Calculated properties

Li2MgRuO4 in P2/m, neutral V_O (next to 3 Li, 1 Mg and 2 Ru), 32-site supercell by GGA-PBEsol → average DOS within approximately ±0.4 eV of the Fermi level 0.301 states/eV per atom, spin polarisation of the electronic states near the Fermi level -53.17 %, net μ_spin per cell 7.981 μ_B, largest single-site spin moment (m_max) 1.250 μ_B
AgGa3Al in P63mc, neutral V_Ga (next to 3 Ag and 9 Ga), 40-site supercell by r²SCAN → average DOS within approximately ±0.4 eV of the Fermi level 0.331 states/eV per atom
FePtPdNi5 in P4/mmm by r²SCAN → average DOS within approximately ±0.4 eV of the Fermi level 0.888 states/eV per atom, spin polarisation of the electronic states near the Fermi level -59.73 %, largest single-site spin moment (m_max) 3.195 μ_B
Heusler ScPd2In, Ni_Pd, on 1 of 16 sublattice sites by optPBE-vdW → average DOS within approximately ±0.4 eV of the Fermi level 0.565 states/eV per atom
V6AlGe in Pm-3, Ga_Ge, on 1 of 4 sublattice sites by r2SCAN+rVV10 → average DOS within approximately ±0.4 eV of the Fermi level 1.188 states/eV per atom, spin polarisation of the electronic states near the Fermi level -16.66 %, net μ_spin per cell 10.48 μ_B, largest single-site spin moment (m_max) 0.390 μ_B
Pt3Au in Pmmm, neutral V_Pt (next to 4 Au and 8 Pt), 32-site supercell by HSE → average DOS within approximately ±0.4 eV of the Fermi level 0.870 states/eV per atom
AlNbCN in P3m1, Hf_Nb (next to 1 C and 4 N), on 1 of 12 sublattice sites by rev-vdW-DF2 → average DOS within approximately ±0.4 eV of the Fermi level 0.179 states/eV per atom
TiNbCo8Al2 in P3m1 by r²SCAN (remark: doubtful) → average DOS within approximately ±0.4 eV of the Fermi level 0.985 states/eV per atom, spin polarisation of the electronic states near the Fermi level -42.23 %, largest single-site spin moment (m_max) 1.865 μ_B
ZrNbSe2Te2 in P2/m, neutral V_Se, 24-site supercell by optB88-vdW → average DOS within approximately ±0.4 eV of the Fermi level 0.499 states/eV per atom
Ir3Co in C2/m by GGA-PBEsol → average DOS within approximately ±0.4 eV of the Fermi level 1.067 states/eV per atom, spin polarisation of the electronic states near the Fermi level -11.86 %, largest single-site spin moment (m_max) 1.505 μ_B
Y2Zn2In in P4/mbm by r2SCAN+D3(BJ) → average DOS within approximately ±0.4 eV of the Fermi level 0.666 states/eV per atom
NbW3Se7Te in P3m1, neutral Se vacancy (site 4 of 7), 48-atom cell by rVV10 → average DOS within approximately ±0.4 eV of the Fermi level 0.192 states/eV per atom
silver(I) arsenate in P-43n, Cd_Ag, on 1 of 12 sublattice sites by GGA-PBEsol → average DOS within approximately ±0.4 eV of the Fermi level 0.053 states/eV per atom
LaSnSe in I4/mmm, neutral Sn_i, 30-site supercell by HSEsol → average DOS within approximately ±0.4 eV of the Fermi level 0.197 states/eV per atom
WIr2Al8 in Immm by HSEsol+SOC → average DOS within approximately ±0.4 eV of the Fermi level 0.203 states/eV per atom
Cs2AgPbCl6 in I4/m, Te_Cl (site 1 of 2), on 1 of 18 sublattice sites by BLYP → average DOS within approximately ±0.4 eV of the Fermi level 0.304 states/eV per atom